formula; symmetry; experiment; method; result
Ni2In-type MnPtGa; -; -; r2SCAN; "plasma frequency ω_p 6.64 eV; r.m.s. Fermi speed 9.22 ×10⁵ m/s; λ × ρ_0 10.7 ×10⁻¹⁶ Ω m²; smallest intraband plasma frequency 6.54 eV; largest principal plasma frequency 6.84 eV; best-axis ρλ 9.67 ×10⁻¹⁶ Ω m²"
orthorhombic Sm2ReC2; Pnma; -; r2SCAN; "plasma frequency ω_p 2.34 eV; r.m.s. Fermi speed 3.16 ×10⁵ m/s; λ × ρ_0 31.3 ×10⁻¹⁶ Ω m²; smallest intraband plasma frequency 2.03 eV; largest principal plasma frequency 2.65 eV; best-axis ρλ 25.8 ×10⁻¹⁶ Ω m²"
hexagonal Y2Cu3Al; P63/mmc; -; r2SCAN; "plasma frequency ω_p 3.92 eV; r.m.s. Fermi speed 4.62 ×10⁵ m/s; λ × ρ_0 15.6 ×10⁻¹⁶ Ω m²; smallest intraband plasma frequency 3.82 eV; largest principal plasma frequency 3.96 eV; best-axis ρλ 15.5 ×10⁻¹⁶ Ω m²"
monoclinic Ca5Pd4; C2/m; -; r2SCAN; "plasma frequency ω_p 3.31 eV; r.m.s. Fermi speed 5.41 ×10⁵ m/s; λ × ρ_0 25.9 ×10⁻¹⁶ Ω m²; smallest intraband plasma frequency 3.05 eV; largest principal plasma frequency 3.74 eV; best-axis ρλ 20.2 ×10⁻¹⁶ Ω m²"
tetragonal SrAu5Ga; I-4m2; -; r2SCAN; "plasma frequency ω_p 4.47 eV; r.m.s. Fermi speed 7.04 ×10⁵ m/s; λ × ρ_0 19.1 ×10⁻¹⁶ Ω m²; smallest intraband plasma frequency 4.35 eV; largest principal plasma frequency 4.53 eV; best-axis ρλ 18.2 ×10⁻¹⁶ Ω m²"
rhombohedral SrPd2Au; R-3m; -; r2SCAN; "plasma frequency ω_p 2.96 eV; r.m.s. Fermi speed 4.94 ×10⁵ m/s; λ × ρ_0 30.4 ×10⁻¹⁶ Ω m²; smallest intraband plasma frequency 2.72 eV; largest principal plasma frequency 3.38 eV; best-axis ρλ 26.2 ×10⁻¹⁶ Ω m²"
cubic V3Fe; Pm-3n; -; r2SCAN; "plasma frequency ω_p 2.60 eV; r.m.s. Fermi speed 1.84 ×10⁵ m/s; λ × ρ_0 14.5 ×10⁻¹⁶ Ω m²"
monoclinic La4GeAsI2; P2/m; -; r2SCAN+rVV10; "plasma frequency ω_p 2.79 eV; r.m.s. Fermi speed 4.53 ×10⁵ m/s; λ × ρ_0 31.0 ×10⁻¹⁶ Ω m²; smallest intraband plasma frequency 1.77 eV; largest principal plasma frequency 3.28 eV; best-axis ρλ 23.4 ×10⁻¹⁶ Ω m²"
monoclinic Sr3Pt2Ge4; C2/m; -; r2SCAN; "plasma frequency ω_p 3.19 eV; r.m.s. Fermi speed 4.94 ×10⁵ m/s; λ × ρ_0 25.2 ×10⁻¹⁶ Ω m²; smallest intraband plasma frequency 2.05 eV; largest principal plasma frequency 4.10 eV; best-axis ρλ 16.2 ×10⁻¹⁶ Ω m²"
monoclinic CaAgAl4; C2/m; -; r2SCAN; "plasma frequency ω_p 4.21 eV; r.m.s. Fermi speed 6.10 ×10⁵ m/s; λ × ρ_0 18.3 ×10⁻¹⁶ Ω m²; smallest intraband plasma frequency 3.89 eV; largest principal plasma frequency 4.41 eV; best-axis ρλ 16.8 ×10⁻¹⁶ Ω m²"
monoclinic La4AgTe2Se; P2/m; -; r2SCAN+rVV10; "plasma frequency ω_p 2.35 eV; r.m.s. Fermi speed 2.99 ×10⁵ m/s; λ × ρ_0 29.4 ×10⁻¹⁶ Ω m²; smallest intraband plasma frequency 2.00 eV; largest principal plasma frequency 2.85 eV; best-axis ρλ 21.0 ×10⁻¹⁶ Ω m²"
LaNiZn2Al; Imm2; -; r2SCAN; "plasma frequency ω_p 5.02 eV; r.m.s. Fermi speed 4.92 ×10⁵ m/s; λ × ρ_0 10.2 ×10⁻¹⁶ Ω m²; smallest intraband plasma frequency 3.96 eV; largest principal plasma frequency 5.95 eV; best-axis ρλ 7.46 ×10⁻¹⁶ Ω m²"
Pd8Si2As; C2/m; -; r2SCAN; "plasma frequency ω_p 4.72 eV; r.m.s. Fermi speed 6.10 ×10⁵ m/s; λ × ρ_0 14.3 ×10⁻¹⁶ Ω m²; smallest intraband plasma frequency 3.72 eV; largest principal plasma frequency 5.40 eV; best-axis ρλ 12.1 ×10⁻¹⁶ Ω m²"
cubic cerium monosulfide; Fm-3m; plasma energy = 4.83 eV (single crystal, unscreened, from low-energy Drude fit, reflectivity); r2SCAN; "plasma frequency ω_p 3.75 eV; r.m.s. Fermi speed 4.02 ×10⁵ m/s; λ × ρ_0 15.0 ×10⁻¹⁶ Ω m²"
hexagonal Ca2Ru12P7; P-6; -; r2SCAN; "plasma frequency ω_p 1.68 eV; r.m.s. Fermi speed 1.92 ×10⁵ m/s; λ × ρ_0 37.1 ×10⁻¹⁶ Ω m²; smallest intraband plasma frequency 1.07 eV; largest principal plasma frequency 2.49 eV; best-axis ρλ 17.6 ×10⁻¹⁶ Ω m²"
SrLaNi2Sb2; P-3m1; -; r2SCAN; "plasma frequency ω_p 3.05 eV; r.m.s. Fermi speed 5.30 ×10⁵ m/s; λ × ρ_0 28.9 ×10⁻¹⁶ Ω m²; smallest intraband plasma frequency 0.38 eV; largest principal plasma frequency 3.72 eV; best-axis ρλ 19.4 ×10⁻¹⁶ Ω m²"
monoclinic In2GaSnSe6; C2/c; -; r2SCAN+rVV10; "plasma frequency ω_p 1.05 eV; r.m.s. Fermi speed 2.76 ×10⁵ m/s; λ × ρ_0 128 ×10⁻¹⁶ Ω m²; smallest intraband plasma frequency 0.67 eV; largest principal plasma frequency 1.30 eV; best-axis ρλ 83.3 ×10⁻¹⁶ Ω m²"
cubic ordered YGa0.5Al0.5; Fm-3m; -; r2SCAN; "plasma frequency ω_p 4.03 eV; r.m.s. Fermi speed 6.43 ×10⁵ m/s; λ × ρ_0 21.0 ×10⁻¹⁶ Ω m²"
orthorhombic Ti3TaSn2; Cmmm; -; r2SCAN; "plasma frequency ω_p 2.87 eV; r.m.s. Fermi speed 3.11 ×10⁵ m/s; λ × ρ_0 19.4 ×10⁻¹⁶ Ω m²; smallest intraband plasma frequency 2.64 eV; largest principal plasma frequency 3.12 eV; best-axis ρλ 17.1 ×10⁻¹⁶ Ω m²"
AgZn2Ga8; P-1; -; r2SCAN; "plasma frequency ω_p 7.25 eV; r.m.s. Fermi speed 10.8 ×10⁵ m/s; λ × ρ_0 10.8 ×10⁻¹⁶ Ω m²; smallest intraband plasma frequency 6.34 eV; largest principal plasma frequency 8.29 eV; best-axis ρλ 8.56 ×10⁻¹⁶ Ω m²"
cubic La3Ru4Ge4; I-43m; -; r2SCAN; "plasma frequency ω_p 2.98 eV; r.m.s. Fermi speed 2.85 ×10⁵ m/s; λ × ρ_0 16.9 ×10⁻¹⁶ Ω m²"
hexagonal La5RuSn3; P63/mcm; -; r2SCAN; "plasma frequency ω_p 1.67 eV; r.m.s. Fermi speed 1.98 ×10⁵ m/s; λ × ρ_0 40.6 ×10⁻¹⁶ Ω m²; smallest intraband plasma frequency 1.30 eV; largest principal plasma frequency 2.24 eV; best-axis ρλ 23.6 ×10⁻¹⁶ Ω m²"
tetragonal Ca2Pt3Ga4Sn; P-4m2; -; r2SCAN; "plasma frequency ω_p 5.20 eV; r.m.s. Fermi speed 7.04 ×10⁵ m/s; λ × ρ_0 13.0 ×10⁻¹⁶ Ω m²; smallest intraband plasma frequency 3.21 eV; largest principal plasma frequency 5.95 eV; best-axis ρλ 9.81 ×10⁻¹⁶ Ω m²"
rhombohedral Pd6Ag2BAs; R-3; -; r2SCAN; "plasma frequency ω_p 3.21 eV; r.m.s. Fermi speed 4.88 ×10⁵ m/s; λ × ρ_0 24.8 ×10⁻¹⁶ Ω m²; smallest intraband plasma frequency 3.04 eV; largest principal plasma frequency 3.29 eV; best-axis ρλ 24.3 ×10⁻¹⁶ Ω m²"